First-principles data

Calculations on a full inhibitor layer of butylphosphonic acid (bound by BuPO3H2 → PC4H10O3* + ½ H2) on bare (111) face of copper (1.48 nm² cell, 5.4 molecules per nm²) with RPBE//r2SCAN+rVV10 (remark: r2SCAN+rVV10 missed its lab check on layers' densities and losses) yield a mean energy of reaction per molecule of 0.65 eV and a ΔE for re-adding the most weakly bound molecule to the layer of 2.15 eV. Calculations on a full inhibitor layer of butanethiol (bound by BuSH → C4H9S* + H*) on bare CoSi2(111), ending in a Si-Co-Si trilayer (1.10 nm² cell, 3.6 molecules per nm²) with r2SCAN+rVV10 (remark: this method missed its lab check on layers' densities and losses) yield a mean energy of reaction per molecule of -2.25 eV and a ΔE for re-adding the most weakly bound molecule to the layer of -1.89 eV. With r2SCAN+rVV10, we obtain for a full inhibitor layer of 1,3-diisopropylimidazol-2-ylidene (bound by IiPr → C9H15N2* + ½ H2) on bare W(110) (1.48 nm² cell, 1.3 molecules per nm²) (remark: this method missed its lab check on layers' densities and losses) a mean energy of reaction per molecule of -3.75 eV and a ΔE for re-adding the most weakly bound molecule to the layer of -3.65 eV. With HSE06-D3(BJ)//r2SCAN+rVV10, we obtain for a full inhibitor layer of methanethiol (bound by MeSH + OH* → CH3S* + H2O) on amorphous HfO2 with 6.7 OH per nm² (1.19 nm² cell, 3.3 molecules per nm²) (remark: r2SCAN+rVV10 missed its lab check on layers' densities and losses; one patch of a glass that a learned potential made) a mean energy of reaction per molecule of -0.10 eV and a ΔE for re-adding the most weakly bound molecule to the layer of 0.06 eV.